First-principles data

| Compound | Space group | System | Theory | Remark | Result |
|---|---|---|---|---|---|
| monoclinic indium gallium zinc oxide | No. 10 | Zn-Zn pair (Zn_Ga–Zn_Ga), Ga and Zn ordered in rows, charge 0, spin 1, about C2h symmetry, nucleus: Zn with 5 O at 1.96 to 2.20 Å, 2.04 Å from the atom with the most spin, mean of 4 alike | DD-PBE0 on HSE06 geometries | the isotropic part lacks core polarization | ⁶⁷Zn isotropic hyperfine interaction A_iso -6.75 MHz; ⁶⁷Zn anisotropic hyperfine constant b (A∥ = a + 2b) -0.35 MHz |
| Ti–Cl bond scission in TiCl* to give Ti* and Cl* on Al-terminated γ-TiAl(110) | - | - | RPBE//rev-vdW-DF2 | may include the slab's own magnetism | Ea from the adsorbed reactant 1.03 eV |
| bare CoSi2(111), ending in a Si-Co-Si trilayer | - | surface Si atom (bonded to 3 Co and 2 Si, and to I of the adsorbate; level with the adsorbate-free surface's top heavy atom) beside reacted HI (split into I (on Co and Si) and H (on Co)), coverage 0.91 per nm² | r²SCAN ΔSCF on r²SCAN+rVV10 geometries | its lab check passed, but had no case like this; other products may be lower | Si 2p3/2 BE (vs. EF, one-point calibration to experiment) 99.50 eV; silicon 2p3/2 core-electron binding energy shift (ΔCEBE) from the same level in the substrate 0.11 eV; initial-state Si 2p3/2 chemical shift referenced to the substrate signal 0.25 eV; relaxation contribution to the Si 2p3/2 chemical shift with respect to the substrate peak -0.14 eV |
| gaseous RhO⁻ | - | triplet, anion of: rhodium monoxide | ωB97X-D3(BJ) | - | zero-point vibrational energy (ZPVE) 0.052 eV; harmonic vibrational wavenumber 834 cm⁻¹ |
| a-In–Ga–Zn–O with cation ratio In:Ga:Zn = 2:1:3 | - | H atom (of a hydroxyl; nearest O at 0.980 and 1.80 Å; its O has Zn at 2.01 Å (which has 4 O), Ga at 2.19 Å (5 O), In at 2.21 Å (6 O)) at interstitial H (charge +1; as a hydroxyl; nearest metals Zn at 2.3 Å, In at 2.3 Å, Zn at 2.4 Å, Ga at 2.7 Å and Zn at 3.0 Å) | HSE06 on r²SCAN geometries | such values missed their lab check, which had only other elements; a learned potential made the glass | ²H quadrupole coupling C_Q (eQV_zz/h) 0.254 MHz; asymmetry ηQ of the quadrupole coupling tensor 0.05 |
| α-cristobalite SiO₂(101) surface with 2.4 OSi(CH3)3 and 2.4 OH groups per nm² | - | C atom (in C5H10O2; bonded to 3 H and C; one of 3 alike) of reacted tBuCOOH (turned into C6H13O2 (with CH3 from the slab, on Si)), at a coverage of 0.61/nm² | HSE06 ΔSCF on r²SCAN+rVV10 geometries | not checked against measurements; one of several forms of this termination; other products may be lower | core-level C 1s binding-energy shift (relative to C bonded to 3 H and C in gaseous tBuCOOH) -0.85 eV |
| bulk HfF4 | C2/c | etch reaction HfF4(s) + 4 Hacac(g) → Hf(acac)4(g) + 4 HF(g) | r²SCAN+rVV10 | - | overall ΔE per removed atom 2.68 eV |
| reaction TiCp(NH)Cl* → TiCpNCl* + H* on N/Ti-terminated TiN(100) | - | - | r²SCAN+rVV10//rev-vdW-DF2 | the same calculation in rev-vdW-DF2 missed its lab check | Ea from the adsorbed reactant 1.51 eV |
| the aqueous cleavage of the Si-Ge bond of Si(GeH3)(OH)2-GeH3 (a cluster model of SiGe) by water (helped by NH3) | - | 3 further explicit waters, etchant at 1 mol/L, an alternative to the lowest path found, associative path | ωB97M-V/SMD//B3LYP-D4 | this method missed its lab check; ωB97M-V's barriers for Ge and SiGe are far above those from measured etch rates | ΔG‡(25 °C, largest rise from reactants or any earlier minimum) 61.5 kJ mol⁻¹ |
| dissociative electron ionisation of isolated Ti(SH)₄ (products: Ti(SH)₃, SH⁺, 2 e⁻) | - | - | CCSD(T)//ωB97X-D3(BJ) | not checked against measurements; some of this molecule's thresholds have a large triples correction | 0 K thermochemical threshold energy 13.59 eV |
| the gas-phase ion-pair formation e⁻ + InF3(NCMe) → InF3⁻ + MeCN⁺ + e⁻ | - | NCMe: acetonitrile | B2GP-PLYP-D3(BJ)//ωB97X-D3(BJ) | not checked against measurements | 0 K thermochemical threshold energy 10.74 eV |
| gas-phase dissociative electron attachment e⁻ + SnMe(OH)3 → Sn(OH)3⁻ + CH3 | - | - | r²SCAN-D4//ωB97X-D3(BJ) | not checked against measurements | 0 K thermochemical threshold energy -0.24 eV |
| zinc blende aluminum monophosphide | - | Cr incorporated on the Al sublattice (Cr_Al), best-case growth conditions for incorporation, μ_Cr = -0.21 eV and μ_Al = -0.64 eV with the elemental standard states as zero | r²SCAN with HSE06 band edges | not checked against measurements | ΔEf(q = +1) with the Fermi energy at the VBM 0.68 eV; ΔEf(q = 0) with the Fermi energy at the VBM 1.53 eV; ΔEf(q = -1) with the Fermi energy at the VBM 3.19 eV; ΔEf(q = -2) with the Fermi energy at the VBM 5.79 eV; formation energy with the Fermi level at midgap 1.53 eV |
| removal of one hydrogen atom from an isolated GeH(CF₃) molecule to leave Ge(CF₃) | - | - | PBE0-D3(BJ)//ωB97X-D3(BJ) | not checked against measurements | BDE at 0 K 2.82 eV |
| gaseous HfCl3(NCO) | - | name: trichloro(isocyanato)hafnium | ωB97M-V without VV10//ωB97X-D3(BJ) | not checked against measurements | static electronic polarizability (αxx + αyy + αzz)/3 15.4 Å^3 |
| SiBrN(CH₃)₂ adsorbate on the silicon-terminated (112) face of tetragonal-phase WSi₂ | - | - | rev-vdW-DF2 | - | net adsorbate charge (Bader partitioning of the electron density) -0.35 e; adsorption-induced work function change at a coverage of one adsorbate per 1.24 nm² -0.65 eV; highest unscaled harmonic adsorbate frequency ω_max 3028 cm⁻¹ |